Task: estimate the DFT-r2SCAN result for a (110) slab of rutile (titanium dioxide) (9.7 Å film).
Answer: electron affinity χ 5.95 eV
In the lab, TiO2 (rutile, P42/mnm) shows an electron affinity of 3.9 eV (approximate).